Simulation summary

HfTaTi2O8 [P-4m2] | DFT-PBE (remark: doubtful) | density of electronic states g(E) within roughly 0.4 eV on either side of the Fermi level: 0.332 states/eV per atom | spin polarisation in the vicinity of the Fermi level: 76.34 %
hexagonal Na<sub>8</sub>InHg<sub>3</sub>Pb<sub>4</sub> [P-6m2, No. 187], +3% biaxial strain in the (0001) plane | DFT-PBE | density of electronic states g(E) within roughly 0.4 eV on either side of the Fermi level: 0.339 states/eV per atom | strain energy: 9.778 meV/atom | ⟨σ<sub>∥</sub>⟩ (tension positive): 1.549 GPa
tetragonal Sr<sub>3</sub>HfMn<sub>2</sub>O<sub>9</sub> [P4mm, No. 99], -2.25% biaxial strain in the (001) plane | DFT (LDA) | density of electronic states g(E) within roughly 0.4 eV on either side of the Fermi level: 0.311 states/eV per atom | highest spin moment of any atom: 2.594 μ_B
orthorhombic Mg<sub>14</sub>SiAs [Amm2, No. 38] | DFT (r2SCAN) | density of electronic states g(E) within roughly 0.4 eV on either side of the Fermi level: 0.389 states/eV per atom
ZrPdNi2Si4 [Pm], +4.5% biaxial strain in the (001) plane, other dimensions held | DFT (r2SCAN) | density of electronic states g(E) within roughly 0.4 eV on either side of the Fermi level: 0.438 states/eV per atom | strain energy: 53.53 meV/atom | ⟨σ<sub>∥</sub>⟩ (tension positive): 11.82 GPa
tetragonal La<sub>3</sub>Ta<sub>2</sub>N<sub>3</sub>O<sub>4</sub> [I-4m2, No. 119] | r2SCAN+SOC | density of electronic states g(E) within roughly 0.4 eV on either side of the Fermi level: 0.254 states/eV per atom
Ti2NbN3 [Fmmm] | DFT-PBEsol | density of electronic states g(E) within roughly 0.4 eV on either side of the Fermi level: 0.418 states/eV per atom
monoclinic WCr<sub>3</sub>O<sub>8</sub> [Pm, No. 6] | DFT-PBE | density of electronic states g(E) within roughly 0.4 eV on either side of the Fermi level: 0.326 states/eV per atom | spin polarisation in the vicinity of the Fermi level: 76.69 % | highest spin moment of any atom: 2.131 μ_B
tetragonal WCoNi<sub>2</sub>Si<sub>8</sub> [P4mm, No. 99] | DFT-PBE | density of electronic states g(E) within roughly 0.4 eV on either side of the Fermi level: 0.300 states/eV per atom
tetragonal FePt<sub>3</sub> [P4/mmm, No. 123] | DFT-PBEsol | density of electronic states g(E) within roughly 0.4 eV on either side of the Fermi level: 0.948 states/eV per atom | highest spin moment of any atom: 3.225 μ_B; vs observed: FePt3 (Cu3Au type, Pm-3m): ordered moment 3.3 μB (for Fe, atomically ordered, neutron diffraction)
trigonal TiWAl<sub>10</sub> [P312, No. 149] | rSCAN (remark: doubtful) | density of electronic states g(E) within roughly 0.4 eV on either side of the Fermi level: 0.360 states/eV per atom | spin polarisation in the vicinity of the Fermi level: -26.39 %
trigonal Li<sub>3</sub>Ag<sub>3</sub>F<sub>5</sub>Br [P3m1, No. 156] | DFT (LDA) | density of electronic states g(E) within roughly 0.4 eV on either side of the Fermi level: 0.091 states/eV per atom